## Fe3Ni3Sb4 (Cm)
r2SCAN+rVV10 results
remark: the magnetic order is undecided
magnetic moment: 0.80 μB per atom